1. solid Zn(C12H28NP2Te2)2 (C12H28NP2Te2 has SMILES CC(C)P(=[Te])(N=P([Te-])(C(C)C)C(C)C)C(C)C), molecular crystal, space group P21/c, 4 formula units per primitive cell: rev-vdW-DF2 average Zn-Te bond distance 2.665 Å, shortest H···H contact between neighboring molecules 2.16 Å, shortest non-bonded C...H distance between molecules 2.77 Å, shortest non-bonded Te...H distance between molecules 3.04 Å